Simulation summary

[HSE06 on r2SCAN+rVV10 geometries] 5-layer stack of WSe2 in AbA BcB AbA BcB CbC stacking, registry given bottom first, anions in caps (remark: not checked against measurements): vacuum-aligned VBM at Γ (upper-side vacuum) = -5.258 eV, VBM weight on layer 1 from the bottom = 5 %, VBM weight on layer 2 from the bottom = 25 %, VBM weight on layer 3 from the bottom = 35 %, VBM weight on layer 4 from the bottom = 28 %, VBM weight on layer 5 from the bottom = 7 %
[HSE06] monoclinic ZrO2 (P2_1/c, No. 14), silicon hopping between interstitial positions, path: the lowest for long-range travel within one plane, charge +4 (remark: not checked against measurements): migration energy = 2.43 eV, ΔVm (> 0 if the migration barrier rises under compression) = -3.8 Å3, strain derivative of the migration barrier for biaxial strain in the (001) plane (tensile positive) = -79 meV/%, dE_m/dε (uniaxial stress ∥ [100], tensile ε > 0) = 148 meV/%
[r²SCAN] InGaZnO4 in the amorphous phase, In atom (neighbours O at 2.09, 2.17, 2.19, 2.20, 2.33 and 2.60 Å; nearest metal Ga at 3.13 Å; 4.62 Å from the defect) at an O vacancy (charge +1; the missing O was bonded to 1 In, 1 Ga and 2 Zn; nearest metals Ga at 1.8 Å, Zn at 2.1 Å, Zn at 2.1 Å, In at 2.7 Å and In at 3.2 Å) (remark: a learned potential made the glass; this form is never the stable one in HSE06): local s spin magnetization inside the PAW sphere = 0.002 electrons, p-projected spin density integrated over the atomic PAW sphere = 0.001 electrons, on-site d spin population (PAW sphere) = 0.001 electrons
[ωB97M-V without VV10//ωB97X-D3(BJ)] gaseous IrOF2, name: difluorooxoiridium: permanent dipole moment (PDM) = 0.39 D
[r2SCAN ΔSCF on r2SCAN+rVV10 geometries] pristine NiAl (110) facet, Al atom (bonded to 2 C, and to 2 Ni of the surface) of intact adsorbed AlHMe2, adsorbed at an areal density of 1.08/nm² (remark: its lab check passed, but had no case like this; partly dissociated, with a bond stretched by over 18%): XPS chemical shift of Al 2p3/2 from the substrate component = -0.17 eV, initial-state contribution to the Al 2p3/2 core-level shift relative to the substrate peak = -0.55 eV, final-state component of the Al 2p3/2 CLS (referenced to the substrate line) = 0.38 eV
[scalar-relativistic MP2] Na + Cs system (two neutral atoms in free space), classical trajectories on the repulsive branch of the lowest potential curve found, at the stated c.m. energy (remark: not checked against measurements): transport cross section at 100 eV = 3.97 Å², transport cross section at 300 eV = 2.27 Å², transport cross section at 1000 eV = 1.14 Å²
[r²SCAN] amorphous mixed oxide of indium, gallium and zinc in the atomic proportions 1:3:6, 10 O atoms (those within 4 Å of the defect) at an O vacancy (charge +2; the missing O was bonded to 2 Ga and 1 Zn; nearest metals Ga at 1.8 Å, Zn at 2.0 Å, Ga at 2.7 Å, Zn at 3.0 Å and Zn at 3.5 Å) (remark: not checked against measurements; a learned potential made the glass; includes a lasting rearrangement of the glass; without the cell's charged background, about 0.2 eV higher per unit of positive charge): mean initial-state O 1s core-level shift (CLS) in binding energy vs. the same atoms without the defect = 0.03 eV
[LAK on r2SCAN geometries] amorphous mixed oxide of indium, gallium and zinc in the atomic proportions 3:2:1, O atom (bonded to 3 In and 1 Ga; 3.80 Å from the defect) at interstitial H (charge -1; as a hydroxyl; nearest metals Ga at 2.3 Å, Zn at 2.5 Å, Ga at 2.6 Å, In at 2.8 Å and In at 2.8 Å) (remark: such values missed their lab check; a learned potential made the glass; metals trap two of the electrons, and in HSE06 such forms are almost never as stable as charge +1; includes a lasting rearrangement of the glass): NQCC C_Q for ¹⁷O = 2.08 MHz